Re3Te2Cl5 in I-4, #82
functional: r²SCAN+rVV10
calculated least direct gap: 1.72 eV

CaPt(CN)2 in P21/m
functional: r2SCAN
calculated least direct gap: 0.47 eV

LiZnNiF6 in Pc, #7
functional: r²SCAN+U
calculated least direct gap: 1.11 eV

MnSbO4 in Cmmm, #65
functional: HSE06
calculated least direct gap: 3.47 eV

CsRb2P in P63mc, #186
functional: HSE06
calculated least direct gap: 0.80 eV

BaAg2TiSe4 in Pma2, #28
functional: HSE06
calculated least direct gap: 2.11 eV

CuAlSnS4 in Imma
functional: HSE06
calculated least direct gap: 1.52 eV

PbS2O6 in R-3
functional: HSE06
calculated least direct gap: 5.58 eV

CeNBr3 in F222, #22
functional: HSE06
calculated least direct gap: 4.61 eV

MgMn2O4 (magnesium manganese(III) oxide) in P4122, #91
functional: r2SCAN
calculated least direct gap: 1.30 eV

NaFeF4 in R-3
functional: r2SCAN
calculated least direct gap: 2.66 eV

Cs2TlInF6 in Fm-3m, #225
functional: HSE06
calculated least direct gap: 6.01 eV
density: 5.32 g/cm³
energy above competing phases: -10 meV/atom

LiAl(SO4)2 (lithium aluminium sulfate) in P-4, #81
functional: PBE0
calculated least direct gap: 8.50 eV
density: 2.05 g/cm³

Y2Hf2O7 (yttrium hafnate) in Amm2, #38
functional: HSE06
calculated least direct gap: 4.53 eV

Tl3TaSe4 (thallium tantalum selenide) in P-43m, #215
functional: HSEsol
calculated least direct gap: 3.85 eV
density: 3.90 g/cm³
energy above competing phases: 65 meV/atom

Tl2Hf(BO3)2 in R-3m
functional: r2SCAN
calculated least direct gap: 3.96 eV